r2SCAN+rVV10 with HSE06 band edges gives a film of Cu(001) on BaO-ended BaTiO$_{3}$(001) an n-type Schottky barrier height of 2.33 eV.